[finite-field PBEsol] Si(100)-(2×1), with one H on each dimer atom, those unreacted Si-H bonds that were held in place (7 per cell) around the step Si-H* + AlMe3 → Si-AlMe2* + CH4, 1.2 nm² cell (remark: not checked against measurements; the product may have lower forms; each bond is taken as a local mode): total integrated IR intensity of their stretching bands after the step (out-of-plane polarization) = 82 km/mol
[G0W0@ωB97X-D3(BJ)//ωB97X-D3(BJ)] gaseous GeHMe, name: hydrido(methyl)germanium (remark: not checked against measurements): binding energy of occupied level 5, counted from the highest, with levels of like energy grouped = 22.4 eV